Y2Mn2In in P4/mbm | PBE | net magnetic moment μ 1.03 μB/atom
CoF3 in Pm-3m | r2SCAN | net magnetic moment μ 1.00 μB/atom
LiFeNbO4 in P4322 | PBE+U | net magnetic moment μ 0.00 μB/atom
ZnNi3O4 in R-3m, (0001) biaxial strain, ε = -1% | vdW-DF | net magnetic moment μ 0.00 μB/atom